Simulation summary

[PBE+U] cubic MnHf₃O₄F₆ [Fm3̄m]: formation enthalpy = -3.78 eV per atom
[PET-OMat-S (machine-learned potential)] Mn5CdSe [P4/mmm]: formation enthalpy = 0.28 eV per atom
[DFT-PBE] trigonal BiSc₂Ga₃N₆ [P3m1] (remark: doubtful: it includes the strain energy of another functional's geometry): formation enthalpy = -0.56 eV per atom
[DFT (LDA)] hexagonal MoReS₂Se₂ [P6̄m2] (remark: doubtful: it includes the strain energy of another functional's geometry): formation enthalpy = -0.57 eV per atom
[DFT-PBEsol] L12 ThRh₃: formation enthalpy = -0.68 eV per atom; vs expt.: formation enthalpy -321.7 kJ/mol (cubic, 298 K)
[PET-MAD-S 1.6 (machine-learned potential)] trigonal Al₄N₃Sb [P3m1] (remark: doubtful: it includes the strain energy of another functional's geometry): formation enthalpy = -0.76 eV per atom
[DFT-PBEsol] orthorhombic HfZrSe₄ [Cmmm]: formation enthalpy = -1.18 eV per atom
[RPBE] orthorhombic NbMoN₂ [Pmm2]: formation enthalpy = -0.78 eV per atom
[PBE+U] orthorhombic CsMnVF₆ [Imma]: formation enthalpy = -3.17 eV per atom
[rVV10] monoclinic MoP₂ [C2/m] (remark: doubtful: it includes the strain energy of another functional's geometry): formation enthalpy = -0.37 eV per atom
[r2SCAN+rVV10] CdPbSe2 [P-6m2]: formation enthalpy = -0.40 eV per atom
[DFT-PBE] monoclinic Ge₄Si₃C [Pm]: formation enthalpy = 0.30 eV per atom
[DFT-PBE] Be4MnZn [F-43m]: formation enthalpy = -0.06 eV per atom
[DFT (LDA)] cubic AgCu₂Sb [F4̄3m]: formation enthalpy = 0.26 eV per atom
[DFT-r2SCAN] monoclinic Zr₄VCr₂N₇ [C2/m] (remark: doubtful: it includes the strain energy of another functional's geometry): formation enthalpy = -1.46 eV per atom
[DFT-PBEsol] Fe2CoAg [Pmmm]: formation enthalpy = 0.25 eV per atom
[DFT-PBEsol] orthorhombic Ta₂O₅ [Cmmm]: formation enthalpy = -2.88 eV per atom; vs expt.: Ta2O5 (phase not stated): formation enthalpy -2062 kJ/mol, or -3.0528 eV/atom
[PET-OMAD-S+D3(BJ) (machine-learned potential)] tetragonal BaHfS₃ [P4mm]: formation enthalpy = -2.00 eV per atom
[LAK] rhombohedral NaBiTe₂ [R3̄m] (remark: doubtful: it includes the strain energy of another functional's geometry): formation enthalpy = -0.53 eV per atom
[DFT-PBE] hexagonal LuNi₂C [P6₂22]: formation enthalpy = -0.35 eV per atom
[WC] Al2TaNbO8 [Cm]: formation enthalpy = -2.97 eV per atom
[AM05] rhombohedral BiAlO₃ [R3m] (remark: doubtful: it includes the strain energy of another functional's geometry): formation enthalpy = -2.08 eV per atom
[DFT-PBE] rhombohedral NaKTaNbO₆ [R3] (remark: doubtful: it includes the strain energy of another functional's geometry): formation enthalpy = -2.61 eV per atom
[DFT-PBEsol] monoclinic ZrGe₂SiO₈ [C2]: formation enthalpy = -2.28 eV per atom